metal-insulator-metal stack of amorphous HfO$_{2}$ and amorphous SiO$_{2}$ with TiN(001) electrodes (oxygen excess of 1.7 nm⁻²), F on O's site (2.1 Å into the amorphous HfO2 from the electrode's outer plane; nearest its centre are F at 0.0 Å, Hf at 2.0 Å and Hf at 2.2 Å) in a stack
functional: PBEsol on r2SCAN geometries
remark: atoms' shifts narrowly missed their lab check; one small model of the interface; the stack has a lower, rebuilt form
initial-state contribution to the defect-induced Hf 4f binding-energy shift of an atom 2.0 Å from the defect's center: 0.50 eV
initial-state contribution to the defect-induced Hf 4f binding-energy shift of an atom 2.2 Å from the defect's center: 0.17 eV
initial-state contribution to the defect-induced Ti 2p binding-energy shift of an atom 2.3 Å from the defect's center: -0.25 eV
initial-state ΔBE(O 1s) due to the defect (single atom, lower ΔBE of 2 site types 2.7 Å from defect center): 0.08 eV
change in O 1s binding energy on introducing the defect (initial-state model, single atom, higher in value of 2 kinds of site 2.7 Å from the defect centre): 0.23 eV
average initial-state O 1s BE shift due to the defect for 2 atoms 2.8 Å from its center: 0.14 eV